Simulation summary

We ran r2SCAN meta-GGA on a silicon-site vacancy adjacent to a hydrogen interstitial in 4H-SiC (most stable configuration of each charge state) (remark: the spin is unsure; not checked against measurements) and found that its lowest eigenvalue of the elastic dipole tensor in charge state -1, with the Fermi level at the VBM (positive for lattice expansion) is 1.7 eV, its P2 (principal elastic dipole components ordered P1 ≤ P2 ≤ P3, positive = expansive), q = -1, EF = E_VBM is 1.7 eV and its maximum eigenvalue of the elastic dipole tensor Pij for q = -1 and EF = E_VBM (positive = expansive) is 9.3 eV.

When a niobium-on-hafnium substitution adjacent to interstitial oxygen in m-HfO₂ (most stable configuration of each charge state) is calculated with HSE06 hybrid DFT (remark: the supercell may bias an open shell's anisotropy; not checked against measurements), the lowest eigenvalue of the elastic dipole tensor in charge state -2, with the Fermi level at the VBM (positive for lattice expansion) is -3.0 eV, the P2 (principal elastic dipole components ordered P1 ≤ P2 ≤ P3, positive = expansive), q = -2, EF = E_VBM is 0.7 eV and the maximum eigenvalue of the elastic dipole tensor Pij for q = -2 and EF = E_VBM (positive = expansive) is 6.5 eV.